1. In4Se3S (No. 1): SevenNet-0+D3(BJ) (machine-learned potential) (remark: doubtful: it relaxed to a cell whose proportions differ from the given one's by over 8%) cell volume per atom 25.2 A^3/atom
2. MgZn2Cd3S2Se4 (No. 8): PET-OMAD-S (machine-learned potential) cell volume per atom 24.6 A^3/atom